Within transition-state theory on HSE06-D3(BJ)//r²SCAN+rVV10, the reaction O-Ga(NMe2)2* + H2O → O-Ga(NMe2)(OH)* + HNMe2 (co-reactant's ligand exchange; following O-H* + Ga(NMe2)3 → O-Ga(NMe2)2* + HNMe2; the grafted Ga is bonded to one O and one OH of the surface) on α-cristobalite SiO2(101) with a single-silanol density of 4.9 nm⁻² (cell area 1.63 nm²) (remark: r2SCAN+rVV10 missed its lab check on barriers; a barrierless path may exist; the products lie above the transition state) is found to have a log10(k/s⁻¹) from the adsorbed state at 100 °C of 10.2, a log10(k/s⁻¹) from the adsorbed state at 200 °C of 10.7, a log10(k/s⁻¹) from the adsorbed state at 300 °C of 11.1 and a log10(k/s⁻¹) from the adsorbed state at 400 °C of 11.3.

Within transition-state theory on RPBE//r²SCAN+rVV10, the ligand transfer F* + AlCl(CH3)2 → Cl* + AlF(CH3)2, which hands Cl to a top Hf atom (originally bonded to 6 F; already with 1 Cl in place of as many F) on HfF4(100) surface (1.52 nm² supercell) (remark: r2SCAN+rVV10 missed its lab check on barriers; a higher saddle may lie on the way; a lower path may exist; the products lie above the transition state; the saddle may be that of another motion) is found to have a log10(k/s⁻¹) from the adsorbed state at 150 °C of 6.2, a log10(k/s⁻¹) from the adsorbed state at 250 °C of 7.5 and a log10(k/s⁻¹) from the adsorbed state at 350 °C of 8.5.

Within transition-state theory on r²SCAN+rVV10, the reaction OMe* + H* → MeOH (ligand's removal by adsorbed hydrogen; following MeOH → OMe* + H*) on bare Ta(110) (1.23 nm² cell) (remark: not checked against measurements; the products lie above the transition state) is found to have a decadic logarithm of the kinetic constant for passing over the barrier, k in s⁻¹, at 100 °C of -23.2, a decadic logarithm of the kinetic constant for passing over the barrier, k in s⁻¹, at 200 °C of -15.4, a decadic logarithm of the kinetic constant for passing over the barrier, k in s⁻¹, at 300 °C of -10.4 and a decadic logarithm of the kinetic constant for passing over the barrier, k in s⁻¹, at 400 °C of -6.8.

Within transition-state theory on r²SCAN+rVV10, the reaction O-H* + ZrCl4 → O-ZrCl3* + HCl (first ligand exchange) on (0001) surface of α-Al2O3, hydroxylated with 5.1 terminal and 5.1 bridging OH per nm² (cell area 1.37 nm²) (remark: this method missed its lab check on barriers; other bonds change too; the products lie above the transition state) is found to have a log10(k/s⁻¹) from the adsorbed state at 100 °C of -2.6, a log10(k/s⁻¹) from the adsorbed state at 200 °C of 0.4, a log10(k/s⁻¹) from the adsorbed state at 300 °C of 2.4 and a log10(k/s⁻¹) from the adsorbed state at 400 °C of 3.8.

Within transition-state theory on rev-vdW-DF2//r²SCAN+rVV10, the etch step (*Si)Ge(OH)3 + H2O(g) + H2O(g) → *SiH + Ge(OH)4(g) + H2O(g) (H2O breaking the last Ge-Si back bond, with a second H2O as the proton's relay; once the site has reacted with 2 H2O) on (100) surface of Si0.5Ge0.5 in the 2×1 reconstruction with one H at each end of every dimer (initial coordination shell of the reacting Ge: 3 O at 1.78, 1.79 and 1.80 Å plus 1 Si at 2.39 Å, scissile bond 2.39 Å, supercell area 1.22 nm²) (remark: r2SCAN+rVV10 missed its lab check on barriers; a lower path may exist; one random arrangement of the alloy; this method's largest rise lies between other states) is found to have a log10(k/s⁻¹) for barrier crossing from the adsorbed state at 25 °C of -19.5, a log10(k/s⁻¹) for barrier crossing from the adsorbed state at 250 °C of -6.0 and a log10(k/s⁻¹) for barrier crossing from the adsorbed state at 600 °C of 1.2.

The reaction GaCl3(g) → GaCl2* + Cl* (dissociative adsorption; GaCl2 goes to the P atom and Cl to the In atom) at two bonded surface atoms (bare In and bare P) on clean (2×2)-reconstructed InP(111)A surface (1.80 nm² supercell) was studied in transition-state theory on RPBE//r²SCAN+rVV10 (remark: r2SCAN+rVV10 missed its lab check on barriers), where its log10(k/s⁻¹) from the adsorbed state at 400 °C equals 11.0, its log10(k/s⁻¹) from the adsorbed state at 550 °C equals 11.3 and its log10(k/s⁻¹) from the adsorbed state at 700 °C equals 11.4.

Within transition-state theory on HSE06-D3(BJ)//r²SCAN+rVV10, the reaction SbH* → Sb* + H* (decomposition of an adsorbed fragment; the group's H moves to a surface Ge atom that is three or more bonds from its site) bridging neighbouring atoms of two dimers in one row (Ge and Ge) on Ge(001)-(2×1) with no spectator adsorbates around the reaction site (2.56 nm² supercell) (remark: r2SCAN+rVV10 missed its lab check on barriers) is found to have a decadic logarithm of the kinetic constant for passing over the barrier, k in s⁻¹, at 300 °C of 2.2, a decadic logarithm of the kinetic constant for passing over the barrier, k in s⁻¹, at 400 °C of 4.0 and a decadic logarithm of the kinetic constant for passing over the barrier, k in s⁻¹, at 500 °C of 5.2.

Within transition-state theory on r²SCAN+rVV10, the etch step (*N)2(*NH)SiF + HF(g) → (*N)2SiF2···*NH2 (HF adding across the Si-N back bond (to *NH); biaxially strained by +4%) on β-phase Si3N4 (0001) surface functionalized with NH2 at 6.0 groups/nm² and NH at 6.0 groups/nm² (cell area 1.62 nm²) (remark: this method missed its lab check on barriers; a higher saddle may lie on the way) is found to have a log10(k/s⁻¹) for barrier crossing from the adsorbed state at 25 °C of -9.5, a log10(k/s⁻¹) for barrier crossing from the adsorbed state at 250 °C of -0.1 and a log10(k/s⁻¹) for barrier crossing from the adsorbed state at 600 °C of 4.9.

The reaction O-H* + GeBr4 → O-GeBr3* + HBr (first ligand exchange) on monoclinic HfO2(-111) hydroxylated to 2.3 terminal OH/nm² and 2.3 bridging OH/nm² (cell area 1.31 nm²) was studied in transition-state theory on rev-vdW-DF2//r²SCAN+rVV10 (remark: r2SCAN+rVV10 missed its lab check on barriers; other bonds change too; the products lie above the transition state), where its log10 of the rate constant of crossing the barrier from an intermediate in s⁻¹, 400 °C equals 9.0.

Within transition-state theory on rev-vdW-DF2//r²SCAN+rVV10, the reaction W(CO)5* → W(CO)4* + CO* (further dissociation; following W(CO)6 → W(CO)5* + CO*; the grafted W is bonded to four Cu of the surface) on Cu(111) surface, no adsorbates or surface termination groups (0.88 nm² supercell) (remark: not checked against measurements) is found to have a decadic logarithm of the kinetic constant for passing over the barrier, k in s⁻¹, at 100 °C of 2.5, a decadic logarithm of the kinetic constant for passing over the barrier, k in s⁻¹, at 200 °C of 4.7, a decadic logarithm of the kinetic constant for passing over the barrier, k in s⁻¹, at 300 °C of 6.1 and a decadic logarithm of the kinetic constant for passing over the barrier, k in s⁻¹, at 400 °C of 7.1.

The reaction Br* + H* → HBr(g) (recombinative desorption) at the two atoms of one dimer (Ge-Br and Sn-H) on Ge(001)-(2×1) with no spectator adsorbates around the reaction site (2.56 nm² supercell) was studied in transition-state theory on HSE06-D3(BJ)//r²SCAN+rVV10 (remark: r2SCAN+rVV10 missed its lab check on barriers; the products lie above the transition state), where its decadic logarithm of the kinetic constant for passing over the barrier, k in s⁻¹, at 300 °C equals 0.4, its decadic logarithm of the kinetic constant for passing over the barrier, k in s⁻¹, at 400 °C equals 2.2 and its decadic logarithm of the kinetic constant for passing over the barrier, k in s⁻¹, at 500 °C equals 3.6.

The etch step (*O)Si(OH)3 + H2O(g) + H2O(g) → *OH + H2O(g) + Si(OH)4(g) (H2O breaking the last Si-O back bond, with a second H2O as the proton's relay; once the site has reacted with 2 H2O) on amorphous Si2N2O terminated with 1.7 NH2, 3.4 OH and 3.4 NH groups per nm² (Si center with Si-O distances of 1.62, 1.62, 1.63 and 1.63 Å before reaction, 1.62 Å bond cleaved, 1.18 nm² simulation cell) was studied in transition-state theory on rev-vdW-DF2//r²SCAN+rVV10 (remark: r2SCAN+rVV10 missed its lab check on barriers; a higher saddle may lie on the way; its edge-sharing tetrahedra may be unusually reactive; one patch of a glass that a learned potential made; one site of one small amorphous model; the products lie above the transition state; the surface is metastable, as it has a lower form), where its log10(k/s⁻¹) for barrier crossing from the adsorbed state at 25 °C equals -4.7, its log10(k/s⁻¹) for barrier crossing from the adsorbed state at 250 °C equals 1.7 and its log10(k/s⁻¹) for barrier crossing from the adsorbed state at 600 °C equals 5.1.